First-principles data

compound & space group & functional & DOS within ~0.4 eV of E$_{F}$ [states/eV per atom] \\
\hline
SrMgPdZn & R3m, No. 160 & MS0 & 0.477 \\